Simulation summary

- PdNiIn4 (Fmmm), neutral Pd vacancy, 24-atom cell, from the pure elements: PET-OMat-S (machine-learned potential) formation energy E_f 1.09 eV
- PdNi₂Sn₄ (R3̄m), neutral vacancy on the Sn sublattice (10-fold site), 28-atom supercell, elemental reference states: HSE06 (remark: doubtful: it includes the strain energy of another functional's geometry) formation energy E_f 1.54 eV
- Mg3Zn4S2Se5 (R3m), neutral S interstitial, 42-atom cell, from the pure elements: mBEEF (remark: doubtful: it includes the strain energy of another functional's geometry) formation energy E_f 1.43 eV
- Mn5Co3 (Cmmm), neutral Mn vacancy (site 2 of 3), 32-atom cell, Co-rich: MACE-MPA-0 (machine-learned potential) formation energy E_f 1.79 eV
- Nb₃Ni₂ (I4/mmm), neutral vacancy on the Nb sublattice (14-fold site), 25-atom supercell, Nb-rich conditions: HSE06 (remark: doubtful: it includes the strain energy of another functional's geometry) formation energy E_f 2.97 eV
- In₄GaP₅ (I4̄), neutral P on the In site, 30-atom supercell, elemental reference states: GGA-PBEsol formation energy E_f 2.25 eV
- CaSb (P6̄2m), neutral vacancy on the Ca sublattice (site 2 of 2), 36-atom supercell, Sb-rich conditions: LDA (remark: doubtful: it includes the strain energy of another functional's geometry) formation energy E_f 1.90 eV
- TiNb2As (P1), neutral Ti vacancy, 32-atom cell, from the pure elements: optB88-vdW (remark: doubtful: it includes the strain energy of another functional's geometry) formation energy E_f 2.35 eV
- Sr₂IrGa₂ (C2/m), neutral vacancy on the Sr sublattice (next to 5 Ga and 3 Ir), 30-atom supercell, elemental reference states: mBEEF (remark: doubtful: it includes the strain energy of another functional's geometry) formation energy E_f 2.11 eV
- Nb₆Mn₅Ru (Immm), neutral vacancy on the Nb sublattice (next to 6 Mn, 6 Nb and 2 Ru), 24-atom supercell, elemental reference states: MACE-MPA-0 (machine-learned potential) formation energy E_f 3.03 eV
- In2Al2PAs3 (P3m1), neutral As-on-In antisite (site 2 of 2), 32-atom cell, from the pure elements: r²SCAN formation energy E_f 1.82 eV
- Ti₅Zn₂Ga₅ (C2/m), neutral vacancy on the Zn sublattice, 36-atom supercell, elemental reference states: HSE06 (remark: doubtful: it includes the strain energy of another functional's geometry) formation energy E_f 1.25 eV
- Hf₂VS₄Se₂ (P3̄m1), neutral Hf on the vanadium site, 36-atom supercell, elemental reference states: LDA (remark: doubtful: it includes the strain energy of another functional's geometry) formation energy E_f -2.24 eV
- NbCo₄Ni (F4̄3m), neutral Ni on the Co site, 24-atom supercell, elemental reference states: SevenNet-l3i5 (machine-learned potential) formation energy E_f -0.28 eV
- MgWRh₆ (P4/mmm), neutral C interstitial defect, 32-atom supercell, elemental reference states: OFR2 (remark: doubtful: it includes the strain energy of another functional's geometry) formation energy E_f -0.42 eV
- SrCa₃Zn (Cm), neutral vacancy on the Ca sublattice (site 3 of 6), 30-atom supercell, elemental reference states: HSE06 (remark: doubtful: it includes the strain energy of another functional's geometry) formation energy E_f 0.99 eV
- Ga₈TeSe₃S₄ (Pm), neutral vacancy on the Se sublattice (site 1 of 3), 32-atom supercell, elemental reference states: rVV10 formation energy E_f 2.69 eV
- MgSn₃Zn₂O₆ (Cm), neutral vacancy on the Sn sublattice (site 1 of 3), 24-atom supercell, elemental reference states: r2SCAN+rVV10 formation energy E_f 5.24 eV
- Y2Pd2Al (P4/mbm), neutral H interstitial, 30-atom cell, from the pure elements: HSE06 (remark: doubtful: it includes the strain energy of another functional's geometry) formation energy E_f -0.28 eV
- YPt₂Cu₂ (I4/mmm), neutral vacancy on the Pt sublattice, 25-atom supercell, elemental reference states: r2SCAN+SOC (remark: doubtful: it includes the strain energy of another functional's geometry) formation energy E_f 1.68 eV
- In₂Ga₅P₂As₅ (Cm), neutral In on the As site (site 1 of 5), 42-atom supercell, elemental reference states: PET-MAD-S 1.6 (machine-learned potential) formation energy E_f 2.61 eV
- CaCoAsO₄F (C2/c), neutral vacancy on the Ca sublattice, 32-atom supercell, elemental reference states: GGA-PBEsol formation energy E_f 6.46 eV
- La₂Au₄InGa₃ (P4̄m2), neutral native La interstitial, 30-atom supercell, elemental reference states: mBEEF (remark: doubtful: it includes the strain energy of another functional's geometry) formation energy E_f 1.81 eV
- ZrSn4Se10 (P-3m1), neutral Se vacancy (site 4 of 5), 45-atom cell, from the pure elements: LDA (remark: doubtful: it includes the strain energy of another functional's geometry) formation energy E_f 1.17 eV